First-principles data

Task: estimate the HSE06 result for the (11-20) face of In<sub>5</sub>Te<sub>2</sub>Se<sub>2</sub>S (space group R3m) (4.2 Å film).
Answer: work function Φ 4.53 eV

Task: estimate the PBEsol result for the (010) face of NiRu<sub>4</sub> (space group Immm) (7.4 Å film).
Answer: work function Φ 5.10 eV

Q: What does BEEF-vdW give for the (100) surface of YFeSi (space group P4/nmm) (10.0 Å film)?
A: The work function Φ is 3.71 eV.

Q: What does PBEsol give for the (001) surface of Sc2ZrN3 (space group Immm) (14.3 Å film)?
A: The work function Φ is 2.37 eV.

Task: estimate the HSE03 result for the (110) face of BiNbZr<sub>2</sub> (space group P4/mmm) (15.5 Å film).
Answer: work function Φ 4.07 eV

Task: estimate the SOGGA result for the (101) face of AlW (space group P4/nmm) (11.3 Å film).
Answer: work function Φ 4.00 eV

Task: estimate the vdW-DF2 result for the (10-10) face of PdCa<sub>3</sub>Ba (space group P6<sub>3</sub>/mmc) (21.1 Å film).
Answer: work function Φ 2.80 eV

Q: What does HSE06 give for the (100) face of Zn<sub>2</sub>Cu<sub>4</sub>Y (space group I4/mmm) (6.4 Å film)?
A: The work function Φ is 4.00 eV.

Task: estimate the HSE06+D3(BJ) result for an atomically thin sheet of NbSe<sub>5</sub> (space group Cmcm) (2 layers) (remark: doubtful).
Answer: work function Φ 4.33 eV

Task: estimate the PBEsol result for the (111) face of Sn<sub>2</sub>Cu (space group Fm-3m) (7.4 Å film).
Answer: work function Φ 4.13 eV

Q: What does HISS give for a thin (010)-oriented layer of GaIn<sub>2</sub>Mg<sub>3</sub> (about 14 Å thick ({110} on the underlying tetragonal axes))?
A: The work function Φ is 3.90 eV.

Task: estimate the SOGGA result for the (11-20) face of Zn<sub>2</sub>CuBa (space group R-3m) (4.3 Å film).
Answer: work function Φ 2.80 eV

Q: What does WC give for the (110) face of AgScLa<sub>2</sub> (space group P4mm) (15.1 Å film)?
A: The work function Φ is 2.29 eV.

Q: What does WC give for the (110) face of L10 PtV (17.0 Å film)?
A: The work function Φ is 4.79 eV.

Q: What does r²SCAN give for the (110) face of NiCoZrHf (space group Amm2) (3.8 Å film)?
A: The work function Φ is 3.87 eV.

Task: estimate the r²SCAN result for the (100) face of MnSrGe (space group P4/nmm) (4.0 Å film) (remark: doubtful).
Answer: work function Φ 3.39 eV